{"formula": "O interstitial near the amorphous HfO2/monolayer MoS2 interface", "case": "d = 5.5 Å from interface 1 into a-HfO2, first shell: 1 Hf / 1 O (charge +1), 3 Hf (charge -2)", "xc": "TASK", "remark": "one site in one model; shallow levels aren't counted; includes a wider rearrangement of the stack; the defect moves or rebonds away from this site; its depth differs with its charge", "equilibrium charge state at EF = E_VBM of monolayer MoS2 [e]": 0.00, "energetically favored charge state for a Fermi energy at the bottom of the conduction band of single-layer MoS2 [e]": -2}